Simulation summary

Within rev-vdW-DF2//r2SCAN+rVV10, the etch step *SnF + HF(g) → *SnF-F + H (on 1 O) (HF splitting its H-F bond; once the site has reacted with 1 HF) on bare (110)-oriented rutile SnO2 surface (cell area 1.29 nm²) (remark: not checked against measurements; sensitive to the slab's thickness) is found to have an adsorption energy before reaction (negative if bound) of -0.99 eV and a reaction energy (from the separated reactants to the product) of -0.44 eV.
Within rev-vdW-DF2//r2SCAN+rVV10, the etch step (*Ge)GeH2Cl + H(g) → *Ge• + GeH3Cl(g) (H• breaking the last Ge-Ge back bond) on Ge(111) with one H on each top Ge atom (1.25 nm² supercell) (remark: not checked against measurements) is found to have an adsorption energy before reaction (negative if bound) of -0.04 eV, a reaction energy (from the separated reactants to the separated products) of -1.10 eV, a reaction energy (from the separated reactants to the adsorbed products, before desorption) of -1.36 eV and a desorption energy of the gaseous product of 0.26 eV.
The ligand transfer F* + SiCl(CH3)3 → Cl* + SiF(CH3)3, which hands Cl to a top Al atom (originally bonded to 2 O and 2 F) on a-Al2O3 with an areal fluorine density of 7.2×10¹⁴ cm⁻² (1.11 nm² supercell) was studied in RPBE//r2SCAN+rVV10 (remark: not checked against measurements; one patch of a glass that a learned potential made; the surface is metastable, as it has a lower form), where its adsorption energy before reaction (negative if bound) equals -0.18 eV, its reaction energy (from the separated reactants to the separated products) equals -0.05 eV, its reaction energy (from the separated reactants to the adsorbed products, before desorption) equals 0.26 eV and its desorption energy of the gaseous product equals -0.31 eV.
The ligand transfer F* + SiHCl(CH3)2 → Cl* + SiHF(CH3)2, which hands Cl to a top Ga atom (originally bonded to 6 F) on GaF3 (01-12) facet at its site of sixfold coordination (2.01 nm² supercell) was studied in ωB97M-V//r2SCAN+rVV10 (remark: not checked against measurements), where its adsorption energy before reaction (negative if bound) equals -1.11 eV, its reaction energy (from the separated reactants to the separated products) equals -0.64 eV, its reaction energy (from the separated reactants to the adsorbed products, before desorption) equals -1.97 eV and its desorption energy of the gaseous product equals 1.33 eV.
Within rev-vdW-DF2//r2SCAN+rVV10, the reaction N-Zr(NH2)(NMe2)2* + NH3 → N-Zr(NH2)2(NMe2)* + HNMe2 (co-reactant's ligand exchange; following N-H* + Zr(NMe2)4 → N-Zr(NMe2)3* + HNMe2 and then N-Zr(NMe2)3* + NH3 → N-Zr(NH2)(NMe2)2* + HNMe2; the grafted Zr is bonded to one NH and one NH2 of the surface) on β-Si3N4(0001) with 6.0 NH2 and 6.0 NH per nm² (1.50 nm² cell) (remark: not checked against measurements; includes a rearrangement of the surface) is found to have an adsorption energy before reaction (negative if bound) of -0.52 eV.
The reaction Si-H* + SiH3Me → Si-SiH2Me* + H2 (ligand exchange on a hydrogen-ended surface) on Si(100)-(2×1), with one H on each dimer atom (1.18 nm² cell) was studied in HSE06-D3(BJ)//r2SCAN+rVV10 with a ωB97M-V cluster correction (remark: not checked against measurements), where its adsorption energy before reaction (negative if bound) equals -0.31 eV and its reaction energy (from the separated reactants to the separated products) equals -0.15 eV.
The reaction B(C2H5)3(g) + H* → B(C2H5)2* + C2H6(g) (exchange with a surface group; the molecule's C atom bonds to the surface group's H atom, and the rest of the molecule stays on the surface) at a surface N adatom on H-covered InN(0001)-2×2 with N adatoms (1.30 nm² cell) was studied in RPBE//r2SCAN+rVV10 (remark: not checked against measurements), where its adsorption energy before reaction (negative if bound) equals -0.02 eV, its reaction energy (from the separated reactants to the separated products) equals -0.78 eV, its reaction energy (from the separated reactants to the adsorbed products, before desorption) equals -0.60 eV and its desorption energy of the gaseous product equals -0.18 eV.
Within ωB97M-V//r2SCAN+rVV10, the reaction Sn(NMe2)4 → Sn(NMe2)3* + NMe2* (dissociative adsorption) on bare α-quartz SiO2(0001), closed by siloxane bridges (1.44 nm² supercell) (remark: not checked against measurements) is found to have an adsorption energy before reaction (negative if bound) of -0.76 eV.
The ligand transfer F* + In(CH3)3 → CH3* + InF(CH3)2, which hands CH3 to a top Zr atom (originally bonded to 6 F) on β-phase ZrF4(-111) (1.80 nm² supercell) was studied in r2SCAN+rVV10 (remark: not checked against measurements; a ligand has nearly transferred in the adsorbed state), where its adsorption energy before reaction (negative if bound) equals -0.92 eV.
The reaction PH3(g) → PH2* + H* (dissociative adsorption) at the two atoms of one dimer (bare C and bare C) on otherwise H-covered diamond(001)-2×1 (1.01 nm² cell) was studied in rev-vdW-DF2//r2SCAN+rVV10 (remark: not checked against measurements), where its adsorption energy before reaction (negative if bound) equals -0.22 eV and its reaction energy (from the separated reactants to the product) equals -2.99 eV.
Within RPBE//r2SCAN+rVV10, the reaction Ge2H6(g) → GeH3* + GeH3* (dissociative adsorption; GeH3 goes to the Ge atom and GeH3 to the Sn atom) at neighbouring atoms of two dimers in one row (bare Ge and bare Sn) on otherwise H-covered Ge(001)-2×1 (2.56 nm² cell) (remark: not checked against measurements) is found to have an adsorption energy before reaction (negative if bound) of 0.16 eV and a reaction energy (from the separated reactants to the product) of -1.11 eV.
The etch step (*Ge)2(*GeH)Si(OH) + HBr(g) → (*Ge)(*GeH)SiBr(OH) + *GeH (HBr breaking the Si-Ge back bond) on Si0.5Ge0.5(100) surface with OH on the Si atom and H on the Ge atom of every dimer, on alternating sides of the dimer row (central Si with r(Si–O) = 1.66 Å and r(Si–Ge) = 2.39, 2.39, 2.46 Å before reaction, scissile bond 2.39 Å, A_cell = 1.22 nm²) was studied in HSE06-D3(BJ)//r2SCAN+rVV10 with a ωB97M-V cluster correction (remark: not checked against measurements; one random arrangement of the alloy), where its adsorption energy before reaction (negative if bound) equals -0.48 eV and its reaction energy (from the separated reactants to the product) equals -0.24 eV.
The ligand transfer F* + Hacac → acac* + HF, which hands acac to a top Hf atom (originally bonded to 6 F) on (-111) surface of HfF4 (1.78 nm² supercell) was studied in rev-vdW-DF2//r2SCAN+rVV10 (remark: not checked against measurements), where its adsorption energy before reaction (negative if bound) equals -1.42 eV, its reaction energy (from the separated reactants to the separated products) equals -0.68 eV, its reaction energy (from the separated reactants to the adsorbed products, before desorption) equals -1.07 eV and its desorption energy of the gaseous product equals 0.39 eV.
Within rev-vdW-DF2//r2SCAN+rVV10, the reaction N-H* + SiH3(NiPr2) → N-SiH3* + HNiPr2 (first ligand exchange) on aminated monoclinic HfO2(001), with 3.8 bridging NH2 and 3.8 bridging OH per nm² (cell area 1.06 nm²) (remark: not checked against measurements) is found to have an adsorption energy before reaction (negative if bound) of -0.64 eV, a reaction energy (from the separated reactants to the separated products) of 0.78 eV, a reaction energy (from the separated reactants to the separated products, at the best site found) of -0.22 eV, a reaction energy (from the separated reactants to the adsorbed products, before desorption) of -0.12 eV and a desorption energy of the gaseous product of 0.90 eV.
Within r2SCAN+rVV10, the ligand transfer Cl* + H(Me2amd) → Me2amd* + HCl (Me2amd = N,N'-dimethylacetamidinate), which hands Me2amd to a top Ga atom (originally bonded to 3 N and 2 Cl) on GaN(0001) with Cl at three quarters of a monolayer relative to the top Ga layer (1.05 nm² supercell) (remark: not checked against measurements; the polar slab has an unscreened field) is found to have an adsorption energy before reaction (negative if bound) of -0.46 eV, a reaction energy (from the separated reactants to the separated products) of 0.33 eV, a reaction energy (from the separated reactants to the adsorbed products, before desorption) of 0.62 eV and a reaction energy (from the separated reactants to the separated products, in the surface's lowest form found) of 0.21 eV.
Within ωB97M-V//r2SCAN+rVV10, the ligand transfer F* + AlCl(CH3)2 → Cl* + AlF(CH3)2, which hands Cl to a top La atom (originally bonded to 9 F; already with 1 Cl in place of as many F) on (0001) surface of LaF3 (1.33 nm² supercell) (remark: not checked against measurements) is found to have an adsorption energy before reaction (negative if bound) of -1.85 eV.
Within r2SCAN+rVV10, the etch step *Zn + *SH + HCl(g) → *Zn-Cl + H2S(g) (HCl turning SH into H2S) on ZB ZnS(110) with H2S at one per top Zn site, one in three dissociated to SH and H (1.22 nm² supercell) (remark: not checked against measurements; the reference surface relaxed to a lower form) is found to have an adsorption energy before reaction (negative if bound) of -0.37 eV, a reaction energy (from the separated reactants to the separated products) of -0.40 eV and a reaction energy (from the separated reactants to the separated products, at the best site found) of -0.41 eV.
Within RPBE//r2SCAN+rVV10, the ligand transfer O* + WOF4 → O-WOF3* + F*, which hands F to a top Mg atom (originally bonded to 5 O) on adsorbate-free MgO(100) (1.41 nm² supercell) (remark: not checked against measurements) is found to have an adsorption energy before reaction (negative if bound) of -1.28 eV and a reaction energy (from the separated reactants to the product) of 0.53 eV.
Within r2SCAN+rVV10, the reaction Si2H6(g) → SiH3* + SiH3* (dissociative adsorption; SiH3 goes to the Al atom and SiH3 to the As atom) at two bonded surface atoms (bare Al and bare As) on clean AlAs(110) surface (cell area 1.36 nm²) (remark: not checked against measurements) is found to have an adsorption energy before reaction (negative if bound) of -0.78 eV and a reaction energy (from the separated reactants to the product) of -0.98 eV.
Within RPBE//r2SCAN+rVV10, the reaction Sb(CH3)3(g) → Sb(CH3)2* + CH3* (dissociative adsorption; Sb(CH3)2 goes to the Sb atom and CH3 to the Ga atom) at two bonded surface atoms (bare Ga and bare Sb) on clean GaSb(110) surface (1.58 nm² supercell) (remark: not checked against measurements) is found to have an adsorption energy before reaction (negative if bound) of -0.11 eV and a reaction energy (from the separated reactants to the product) of -0.26 eV.
Within ωB97M-V//r2SCAN+rVV10, the ligand transfer F* + CH3OH → OCH3* + HF, which hands OCH3 to a top Li atom (originally bonded to 5 F) on LiF(100) (1.18 nm² cell) (remark: not checked against measurements) is found to have an adsorption energy before reaction (negative if bound) of -0.40 eV, a reaction energy (from the separated reactants to the separated products) of 1.00 eV, a reaction energy (from the separated reactants to the adsorbed products, before desorption) of 0.60 eV and a desorption energy of the gaseous product of 0.40 eV.
Within rev-vdW-DF2//r2SCAN+rVV10, the reaction OH* + H2S → SH* + H2O (surface group's replacement) on hydroxylated hexagonal La2O3(0001) surface with 10.0 OH/nm² (1.20 nm² supercell) (remark: not checked against measurements) is found to have an adsorption energy before reaction (negative if bound) of -0.40 eV.
Within RPBE//r2SCAN+rVV10, the reaction O-GaMe2* + OH → O-GaMe(OH)* + Me (ligand's substitution by a radical; following O-H* + GaMe3 → O-GaMe2* + CH4; the grafted Ga is bonded to one O and one OH of the surface) on β-phase Ga2O3(010) surface after hydroxylation, with areal densities of 5.8 nm⁻² for terminal OH and 5.8 nm⁻² for bridging OH (1.37 nm² supercell) (remark: not checked against measurements; an electron probably moves on adsorption; the surface has already gained unpaired spins) is found to have an adsorption energy before reaction (negative if bound) of -1.21 eV.
Within rev-vdW-DF2//r2SCAN+rVV10, the reaction BCl3 → BCl2* + Cl* (dissociative adsorption) on clean aluminum (111) surface (1.10 nm² supercell) (remark: not checked against measurements) is found to have an adsorption energy before reaction (negative if bound) of -0.61 eV, a reaction energy (from the separated reactants to the product) of -0.66 eV and a reaction energy (from the separated reactants to the product, at the best site found) of -0.89 eV.
Within HSE06-D3(BJ)//r2SCAN+rVV10, the ligand transfer F* + AlCl2(CH3) → Cl* + AlFCl(CH3), which hands Cl to a top Zn atom (originally bonded to 5 F) on (110) surface of ZnF2 (1.65 nm² supercell) (remark: not checked against measurements) is found to have an adsorption energy before reaction (negative if bound) of -2.59 eV and a reaction energy (from the separated reactants to the separated products) of -0.46 eV.
The ligand transfer F* + AlCl(CH3)2 → CH3* + AlFCl(CH3), which hands CH3 to a top Sc atom (originally bonded to 5 F; already with 1 CH3 in place of as many F) on (100) ScF3 at the fivefold site (1.62 nm² supercell) was studied in RPBE//r2SCAN+rVV10 (remark: not checked against measurements), where its adsorption energy before reaction (negative if bound) equals -0.89 eV.
Within RPBE//r2SCAN+rVV10, the etch step Cl2(g) → Cl (on 1 Ge) + Cl (on 1 O) (Cl2 breaking its Cl-Cl bond) on bare rutile GeO2(110) (1.07 nm² cell) (remark: not checked against measurements; sensitive to the slab's thickness) is found to have an adsorption energy before reaction (negative if bound) of 0.15 eV and a reaction energy (from the separated reactants to the product) of 0.37 eV.
Within RPBE//r2SCAN+rVV10, the reaction Cu(acac)2 → Cu(acac)* + acac* (dissociative adsorption) on clean platinum (111) surface (1.07 nm² supercell) (remark: not checked against measurements; its electronic state is in doubt) is found to have an adsorption energy before reaction (negative if bound) of 0.88 eV.
Within ωB97M-V//r2SCAN+rVV10, the ligand transfer F* + SiCl3(CH3) → Cl* + SiFCl2(CH3), which hands Cl to a top In atom (originally bonded to 6 F) on (01-12) surface of InF3 (1.17 nm² supercell) (remark: not checked against measurements) is found to have an adsorption energy before reaction (negative if bound) of -0.55 eV, a reaction energy (from the separated reactants to the separated products) of -0.84 eV, a reaction energy (from the separated reactants to the adsorbed products, before desorption) of -1.18 eV and a desorption energy of the gaseous product of 0.34 eV.
The reaction CH3Cl(g) → CH3* + Cl* (dissociative adsorption) at the two atoms of one dimer (bare Si and bare Si) on 2×1-reconstructed 3C-SiC(001) surface, otherwise fully H-terminated (1.52 nm² supercell) was studied in RPBE//r2SCAN+rVV10 (remark: not checked against measurements), where its adsorption energy before reaction (negative if bound) equals -0.07 eV and its reaction energy (from the separated reactants to the product) equals -3.49 eV.
The reaction GaCl3(g) → GaCl2* + Cl* (dissociative adsorption; GaCl2 goes to the Al atom and Cl to the N atom) at two bonded surface atoms (bare Al and bare N) on clean AlN(11-20) surface (cell area 1.07 nm²) was studied in HSE06-D3(BJ)//r2SCAN+rVV10 (remark: not checked against measurements), where its adsorption energy before reaction (negative if bound) equals -3.77 eV.